## Ca₂Ta₂O₇ in Cmcm, #63
DFT-r2SCAN results
remark: has imaginary modes
electronic permittivity: 4.16
refractive index: 2.04
birefringence: 0.065
reflectance below the gap: 0.117
electronic polarisability: 18.0 Å³ per formula unit
highest polar longitudinal frequency: 913 cm-1

## rock-salt LuBi in Fm-3m, holes
r²SCAN + spin-orbit coupling results
remark: The undoped crystal's own electrons and holes change the coefficient by 10 μV/K or more up to 10²¹ per cm³ at 300 K, up to 10²¹ at 600 K and up to 10²¹ at 900 K, and the second set's often at heavier doping and lower temperature too. Those values, of which some even have their sign reversed, hang on the overlap, and on giving electrons and holes the same relaxation time. r2SCAN can close a real gap. HSE06 gives these bands no gap
Seebeck coefficient at 600 K (doping 1e+18 per cm³): -12 μV/K
Seebeck coefficient at 600 K (doping 1e+19 per cm³): -12 μV/K
Seebeck coefficient at 600 K (doping 1e+20 per cm³): -12 μV/K
Seebeck coefficient at 600 K (doping 1e+21 per cm³): -3 μV/K

## langasite-type Ba₃Ga₃TaSi₂O₁₄, 300 K
DFT-r2SCAN results
lattice thermal conductivity (a): 2.5 W/(m K)
lattice thermal conductivity (b): 2.5 W/(m K)
lattice thermal conductivity (c): 3.8 W/(m K)

## SrPr₂Sc₂O₇ in I4/mmm, #139
DFT-r2SCAN results
volume: 14.0 Å³ per atom

## Ho₂Au₂In in P4/mbm, #127
DFT-r2SCAN results
plasma energy (a): 3.1 eV
plasma energy (c): 5.6 eV

## Sn(SCN)F in Pnma, #62, hole-type charge carriers
r²SCAN + spin-orbit coupling results
Seebeck coefficient at 300 K (doping 1e+18 per cm³): 600 μV/K
Seebeck coefficient at 300 K (doping 1e+19 per cm³): 403 μV/K
Seebeck coefficient at 300 K (doping 1e+20 per cm³): 218 μV/K
Seebeck coefficient at 300 K (doping 1e+21 per cm³): 75 μV/K

## Ba₂Sr₃CaS₆ in C2/m, #12
r²SCAN+rVV10 results
remark: without LO-TO splitting
highest zone-center phonon: 254 cm⁻¹

## PtSeS in P3m1, #156
r²SCAN+rVV10 results
remark: may be too low, without LO-TO splitting
highest phonon frequency: 325 cm-1